| Compound | System | Theory | Remark | Net Ru growth per cycle (100 °C) [atoms/nm²] | Net Ru growth per cycle (200 °C) [atoms/nm²] | Net Ru growth per cycle (300 °C) [atoms/nm²] | Net Ru growth per cycle (400 °C) [atoms/nm²] |
|---|---|---|---|---|---|---|---|
| thermal ALD of Ru on Ru(0001) from RuOF4, then H2O | doses: 10 Pa for 2 s then 100 Pa for 10 s, with 5 s purges | a mean-field microkinetic model on optB88-vdW//rev-vdW-DF2 (worse than guessing on published processes) | this model missed its lab check; no growth of Ru, with solid RuO2 favoured; that may be false, as this functional puts deposition too far uphill | 0.00 | 0.00 | 0.00 | 0.00 |